Simulation summary

## U3Cu2Sb3 [P63/mmc]
r2SCAN meta-GGA results
EFG V_zz (Cu): -3.05 ×10²¹ V/m²
EFG asymmetry parameter η at the Cu site: 0.22
absolute value of eQV_zz/h at the copper nucleus: 16.2 MHz
highest zero-field quadrupole resonance frequency of the Cu nuclei: 8.19 MHz